First-principles data

[PBEsol+DMFT] NiAlNO [P4/nmm], (100) surface, 7.1 Å film: largest lasting moment of a d shell in the paramagnet = 0.261 μB, largest instantaneous moment of a d shell = 1.234 μB, mass enhancement of the quasiparticles = 1.427
[PBEsol+DMFT] Zr4NiGe [I422], (100) surface, 6.5 Å film: largest lasting moment of a d shell in the paramagnet = 0.052 μB, largest instantaneous moment of a d shell = 1.036 μB, mass enhancement of the quasiparticles = 1.031
[PBEsol+DMFT] Rb2MnCu2Te4, (110) film, about 8 Å thick (on the ordered crystal's own axes), with Se for the outermost Te: largest lasting moment of a d shell in the paramagnet = 3.759 μB, largest instantaneous moment of a d shell = 3.937 μB
[PBEsol+DMFT] La1 Ni1 Rh1 Si2 [I-4m2], (100) surface, film thickness 4.1 Å: largest lasting moment of a d shell in the paramagnet = 0.059 μB, largest instantaneous moment of a d shell = 1.162 μB, mass enhancement of the quasiparticles = 1.067
[PBEsol+DMFT] Ag1 Pd2 Sn1 [C2/m]: largest lasting moment of a d shell in the paramagnet = 0.009 μB, largest instantaneous moment of a d shell = 0.647 μB, mass enhancement of the quasiparticles = 1.016
[PBEsol+DMFT] As2 Sb2 Ti1 Zr3 [P3m1], neutral Sb_Ti, 32-atom supercell: largest lasting moment of a d shell in the paramagnet = 0.178 μB, largest instantaneous moment of a d shell = 1.647 μB
[PBEsol+DMFT] Ca4 Cu1 Se5 [Immm]: largest lasting moment of a d shell in the paramagnet = 0.054 μB, largest instantaneous moment of a d shell = 0.412 μB, mass enhancement of the quasiparticles = 1.017
[PBEsol+DMFT] Au1 Ni2 Zn1 [P4/mmm]: largest lasting moment of a d shell in the paramagnet = 0.245 μB, largest instantaneous moment of a d shell = 0.975 μB
[PBEsol+DMFT] TaCo2Al [Fm-3m], (110) surface, 8.3 Å film: largest lasting moment of a d shell in the paramagnet = 0.318 μB, largest instantaneous moment of a d shell = 1.447 μB, mass enhancement of the quasiparticles = 1.462
[PBEsol+DMFT] Ba1 O3 Ru1 [P63mc]: largest lasting moment of a d shell in the paramagnet = 0.765 μB, largest instantaneous moment of a d shell = 1.661 μB
[PBEsol+DMFT] Co2 Cu1 Pt2 [Imm2]: largest lasting moment of a d shell in the paramagnet = 1.437 μB, largest instantaneous moment of a d shell = 1.834 μB, mass enhancement of the quasiparticles = 3.372
[PBEsol+DMFT] Fe13 Ge3 [Pm-3m]: largest lasting moment of a d shell in the paramagnet = 2.419 μB, largest instantaneous moment of a d shell = 2.648 μB